Computed values

We ran HSE06 ΔSCF on r2SCAN+rVV10 geometries on a B atom (in B2H6; bonded to 3 H, and to N of the surface) of reacted B2H6 (rearranged) on bare GaN(10-10) (coverage 1.01 per nm²) (remark: its lab check passed, but had no case like this; other products may be lower) and found that its B 1s BE (vs. E_vac of the adsorbate-free surface, one-point calibration to experiment) is 194.42 eV.